First-principles data

C (Fd-3m), Zn on C's site, charge -1, spin 1/2, about C3v symmetry, nucleus: C with 4 C at 1.53 to 1.55 Å, 5.28 Å from the atom with the most spin, mean of 3 alike
functional: DD-PBE0 on HSE06 geometries
A_iso(¹³C): 7.00 MHz
¹³C anisotropic hyperfine parameter b (A∥ = a + 2b): 1.25 MHz
∫(ρ↑ − ρ↓) dV over the atom's Voronoi cell: 0.009 electrons

4H-SiC (P63mc), Mg on Si's site, 4H polytype, charge -1, spin 1/2, on the quasi-cubic site of Si, about Cs symmetry, nucleus: C with 4 Si at 1.87 to 1.90 Å, 6.4 Å from the atom with the most spin, mean of 2 alike
functional: PBEsol on HSE06 geometries
remark: a mean over unlike nuclei or directions
A_iso(¹³C): 2.07 MHz
¹³C anisotropic hyperfine parameter b (A∥ = a + 2b): 3.34 MHz
∫(ρ↑ − ρ↓) dV over the atom's Voronoi cell: 0.029 electrons